Calculated properties

A (11-20)-oriented surface of chromium aluminum carbide (Cr2AlC) (space group R-3m, #166) (7.0 Å slab) was studied in LDA (remark: doubtful: it includes the strain energy of another functional's geometry), where its surface energy equals 3.26 J/m².
Zn5Ir4(110) (space group I4/mmm, #139) (16.9 Å slab) was studied in GGA-PBEsol, where its surface energy equals 2.53 J/m².
CoIr2Ru(110) (space group P4/mmm, #123) (3.8 Å slab) was studied in HSE06 (remark: doubtful: it includes the strain energy of another functional's geometry), where its surface energy equals 2.89 J/m².
WCo2Si2(100) (space group I4/mmm, #139) (3.5 Å slab) was studied in HSE06 (remark: doubtful: it includes the strain energy of another functional's geometry), where its surface energy equals 1.74 J/m².